TiNbMoPd (P4mm) was studied in r2SCAN, where its DOS at EF equals 0.77 per eV per atom. Li3Mn2TaS6 (C2/m) was studied in r²SCAN shifted to the HSE06 gap, where its zero-frequency electronic refractive index equals 2.86, its high-frequency dielectric constant equals 8.17, its refractive index n (λ = 589 nm) equals 3.34, its long-wavelength birefringence equals 0.390, its double refraction for 589 nm light equals 0.637 and its lowest photon energy with direct absorption coefficient α_dir ≥ 1 μm⁻¹ equals 1.54 eV.